Computed values

r2SCAN+rVV10 run on cation–anion co-doped tetragonal HfO2 (P42/nmc) with Y on 3.12% of cation sites and H on 1.56% of anion sites, stress-free, one quasi-random Hf31YO63H cell finished: average Born effective charge of Y = 3.87 e, average Born effective charge of Hf = 5.26 e, average Born effective charge of O = -2.64 e, average Born effective charge of H = -0.94 e